Calculated properties

At the LC-ωPBE-D3(BJ)/SMD//B3LYP-D4 level, H₃PO₄-assisted hydrolysis of the Si-O bond of Si(CH₂SiH₃)(OH)₂-OSiH₃ in water (cluster model of a low-k film or silane monolayer) (3 additional explicit H₂O, etchant at 1 mol L⁻¹, associative reaction path) (remark: this method missed its lab check; the change with temperature is unreliable) shows a log10 of the Eyring rate per bond in s⁻¹ (80 °C, 1 mol/L of etchant) of -2.7 and a log10 of the Eyring rate per bond in s⁻¹ (160 °C, 1 mol/L of etchant) of -1.9.